Calculated properties

Zn2SiO4 (P-3m1) | vdW-DF-cx (remark: doubtful: it includes the strain energy of another functional's geometry) | formation energy: -2.1 eV per atom; vs experiment: Zn2SiO4 (willemite, R-3): formation enthalpy -1636.5 kJ/mol (298 K)